formula, symmetry, theory, remark, formation energy [eV/atom]
Ga2Sb2Se3Te3, P2/m, HSE06+D3(BJ), doubtful: it includes the strain energy of another functional's geometry, -0.24
ordered Pb₂HgSe₂.₅Te₀.₅, P-3m1, rVV10, -, -0.40
HfTiAl, P63/mmc, MACE-MPA-0 (machine-learned potential), -, -0.23
GdZn₂SiGe, P4/nmm, DFT-PBEsol, -, -0.42
Ga₄NP₂As, P3m1, DFT-PBEsol, -, -0.23
Ti-Co-Cu-Ir compound TiCoCuIr, F-43m, RPA@PBEsol, doubtful: it includes the strain energy of another functional's geometry, -0.20
LiCd₂AlSe₄ (lithium cadmium aluminum selenide), I-4, rSCAN, -, -1.01
HfTa₃C₃Si, R3m, DFT (LDA), doubtful: it includes the strain energy of another functional's geometry, -0.69
V4Mo3Mn, P4/mmm, SevenNet-0 (machine-learned potential), -, -0.19
KNaPo, P4/nmm, DFT-PBEsol, -, -0.84
Mo₂WCo₃AlGe₂, Pm, DFT-PBEsol, -, -0.08
BaZn₂Si (barium zinc silicide), R3m, DFT-PBEsol, -, -0.20
NbPt5Cu2, I4/mmm, LAK, doubtful: it includes the strain energy of another functional's geometry, -0.43
Cs₃BiAs₆Se₁₂, P-3, r2SCAN+rVV10, doubtful: it includes the strain energy of another functional's geometry, -0.52
CuScS₂ (copper scandium sulfide), P-4m2, PET-OMat-S (machine-learned potential), -, -1.16
Zr3AlC, Pm-3m, DFT (r2SCAN), -, -0.63